Computed values

Task: estimate the r²SCAN result for the Pt$_\text{Cu}$ defect (next to 3 Ca and 6 Mg) in CaMgCu (P31m) (1-in-18 replacement).
Answer: density of states within about 0.4 eV of the Fermi energy 0.561 states/eV per atom

Q: What does r²SCAN give for the neutral Au$_\text{As}$ defect in Ca$_{2}$Au$_{2}$AsSb (P3m1) (24-atom simulation cell)?
A: The density of states within about 0.4 eV of the Fermi energy is 0.159 states/eV per atom.

Q: What does WC give for the (10$\bar{1}$1) surface of calcium nitride (Ca$_{3}$N$_{2}$) (P$\bar{3}$m1) (d$_{slab}$ = 8.9 Å)?
A: The EA is 0.34 eV.

Task: estimate the MACE-MPA-0 (machine-learned potential) result for Hf$_{2}$ScPt$_{2}$Ag$_{3}$ (Amm2).
Answer: bulk modulus K 100 GPa

Task: estimate the SevenNet-0 (machine-learned potential) result for a neutral Nb-on-Fe antisite in Nb5Fe4Si4 (I4/m) (26-atom cell, from the pure elements).
Answer: defect formation energy 0.84 eV

Task: estimate the r²SCAN result for Cs$_{5}$AgO$_{2}$Te (P4/mmm) (remark: doubtful).
Answer: direction-averaged hole mass m$_{h}$ (harmonic mean) 1.756 m0

Q: What does r²SCAN give for the neutral Si$_\text{Ge}$ defect (next to 4 Ge) in Ge$_{3}$Si$_{2}$ (I4$_{1}$/amd) (30-atom simulation cell)?
A: The average outward displacement of the defect's nearest neighbors is -0.039 Å and the maximum change in position of a host atom is 0.039 Å.

Task: estimate the HSEsol result for Ga$_{3}$NP$_{2}$(1 0 0) surface (I$\bar{4}$m2) (d$_{slab}$ = 3.6 Å).
Answer: EA 3.66 eV

Q: What does GGA-PBEsol give for a film, in (101) orientation, of BaMg (thickness of about 12 Å, with substitution of the outermost Ba by Sr)?
A: The calculated bandgap is 0.00 eV.

Q: What does DFT-LDA give for the (100) surface of Ti4Fe (I4/m) (14.1 Å film)?
A: The density of states within about 0.2 eV of the Fermi energy is 1.264 states/eV per atom.

Task: estimate the GGA-PBEsol result for RbCl$_{2}$F(0 1 0) surface (Cm) (d$_{slab}$ = 11.5 Å).
Answer: EA 3.46 eV

Q: What does rev-vdW-DF2 give for LaAlSi$_{2}$(11$\bar{2}$0) surface (P$\bar{3}$m1) (d$_{slab}$ = 10.4 Å)?
A: The density of states within about 0.2 eV of the Fermi energy is 0.327 states/eV per atom.